crystal  space group  theory  result
Sr3CrN3  Cmcm  DFT-r2SCAN  m_h* along c 2.2 m0; m_h* along a 4.6 m0; hole effective mass along b 9.8 m0
TaOAt2  C2/m  r2SCAN+rVV10  hole effective mass along b 0.25 m0; m_h* (7° from c*) 0.55 m0; hole mass 7° off the a-axis 5.5 m0
Ca₃Ti₂O₇  #60  DFT-r2SCAN  hole effective mass along b 4.6 m0; m_h* along c 4.9 m0
KNaWO₂F₄  #129  DFT-r2SCAN  hole eff. mass (ab plane) 30 m0; m_h* along c 2.5 m0
Bi₂NiO₆  #58  r2SCAN+U  hole effective mass along b 2.8 m0; m_h* along c 3.0 m0; m_h* along a 36 m0
Na₃La₂PuTe₆  #12  r2SCAN+rVV10  m_h* along a 21 m0
Nb₃SBr₃Cl₄  #156  r2SCAN+rVV10  hole eff. mass (ab plane) 6.3 m0; m_h* along c 8.6 m0
K₂CdSnCl₆  #146  r2SCAN+rVV10  hole eff. mass (ab plane) 1.1 m0; m_h* along c 1.0 m0
KCuAsO₄  #82  DFT-r2SCAN  hole eff. mass (ab plane) 5.8 m0; m_h* along c 10 m0
VSbO₂Cl  #11  r2SCAN+U  hole effective mass along b 1.0 m0; m* of holes at 15° from the c-axis 22 m0; valence-band hole effective mass at an angle of 15° to the reciprocal axis a* 36 m0
Cs₃Cd₂F₇  #139  DFT-r2SCAN  hole eff. mass (ab plane) 1.5 m0
Cu₂ZnSiTe₂Se₂  #5  DFT-r2SCAN  m_h* (20° from c*) 0.53 m0; hole effective mass along b 0.61 m0; hole mass 20° off the a-axis 0.86 m0